Compound, Space group, Case, Theory, Remark, Result
Hf3Zr3P2As2, Cm, -, HISS, -, V/N 19.6 Å³/atom
GaAlAsSb, Pmc21, "(010) facet, 21.6-Å-thick slab", HSE12s, -, calculated Eg^dir 0.915 eV
In2AlAs2Sb, I-4m2, "(100) facet, 10.8-Å-thick slab", HISS+SOC, -, E_vac − E_CBM 3.99 eV
Sr4Cd2Bi3Sb, Cm, -, vdW-DF-cx, doubtful: it includes the strain energy of another functional's geometry, ΔHf -0.83 eV atom⁻¹
Sr2Ag4In3Al, P-4m2, -, DFT (PBEsol), -, average DOS within approximately ±0.4 eV of the Fermi level 0.496 states/eV per atom
SrPdAgSi2, I-4m2, -, vdW-DF3-opt2, doubtful: it includes the strain energy of another functional's geometry, ΔHf -0.52 eV atom⁻¹
TlSe-type InGaTe2, I4/mcm, "Rh-on-Ga substitution (Rh_Ga), substitution level 1/8", DFT (LDA), doubtful: it includes the strain energy of another functional's geometry, energy of substitution 1.57 eV
SrInAlTe4, P4/nbm, -, hybrid DFT (HSE06), -, calculated E_gap 1.47 eV
CrFe3Co4, Fmm2, -, PET-OMat-S (machine-learned potential), -, incompressibility 120 GPa
MgBeSi2P4, I-4, "Sb-on-Si substitution (Sb_Si) (site 2 of 2), substitution level 1/10", DFT (LDA), doubtful, total spin magnetic moment of the cell 0.370 μB; maximum site-projected spin moment 0.031 μB
ZnVO3, Cmcm, "(010) facet, 20.3-Å-thick slab", hybrid DFT (HSE06), -, mean NN distance 1.808 Å; distance between the top and bottom atomic planes of the slab 19.89 Å; shortest interatomic contact 1.569 Å
Ti4TaMo3C6, P1, -, PET-MAD-S 1.6 (machine-learned potential), -, V/N 11.7 Å³/atom
Mg2BN2Br, -, "(010) film, ≈10 Å thick, B → Ga substitution at the outermost B sites", vdW-DF3-opt2, -, ionization potential (IP) 5.22 eV
ScOCl, Pmmn, "sheet, 1-layer slab", rVV10, -, ionization potential (IP) 8.40 eV
M'-type LuTaO4, -, -, DFT (r2SCAN), -, incompressibility 149 GPa
HfTi4C2N3, I4mm, -, DFT (PBEsol), -, average DOS within approximately ±0.2 eV of the Fermi level 0.337 states/eV per atom; VRH shear modulus G 199.2 GPa; polycrystalline Young's modulus (Hill) 481.3 GPa; C11 539.5 GPa; C12 182.4 GPa; C13 115.9 GPa
AgMnBr3, C2/m, -, r2SCAN+rVV10, -, maximum site-projected spin moment 4.626 μB
SnGe2Si5, Pmm2, "neutral Ge monovacancy (V_Ge) (site 2 of 2), pure-element reservoirs, 32-atom supercell", LAK, doubtful: it includes the strain energy of another functional's geometry, formation energy 3.09 eV
Ti2CoIrGe2, Pmc21, -, PET-OMat-S (machine-learned potential), -, V/N 14.7 Å³/atom
Ta3Mo2Rh, Cmmm, -, DFT (r2SCAN), -, calculated E_gap 0.00 eV
TiMo3Ge7Si, Pm, "neutral Ti-on-Mo antisite defect (Ti_Mo) (site 3 of 3), pure-element reservoirs, 24-atom supercell", DFT (r2SCAN), -, formation energy -0.24 eV
Fe4Ge, I4/m, -, DFT (PBEsol), -, C13 175.4 GPa; C33 246.3 GPa; C44 136.2 GPa; maximum site-projected spin moment 2.104 μB; VRH Poisson's ratio 0.324; longitudinal sound velocity vl (polycrystalline) 5.949 km/s
Si4C3Ge, Pmc21, "(010) facet, 11.3-Å-thick slab", HSE12, -, calculated E_gap 1.32 eV
Nb4CoAs, P4/mcc, "(101) facet, 3.9-Å-thick slab", DFT (r2SCAN), -, mean NN distance 2.485 Å; distance between the top and bottom atomic planes of the slab 3.004 Å; shortest interatomic contact 2.298 Å